Computed values

Crystal, Case, Functional, Remark, "Ge 3d5/2 binding energy (referenced to the vacuum level of the adsorbate-free surface, calibrated to one measured line) [eV]", Ge 3d5/2 binding energy shift relative to the substrate peak [eV]
p(2×2) asymmetric-dimer reconstruction of clean Ge(100), "surface Ge atom (bonded to 3 Ge, and to Cl of the adsorbate; 0.6 Å below the adsorbate-free surface's top heavy atom) beside intact adsorbed AlCl3, θ = 0.78 nm⁻²", HSE06 ΔSCF on r2SCAN+rVV10 geometries, "its lab check passed, but had no case like this; a 3p hole stands in for the 3d one", 34.28, 0.46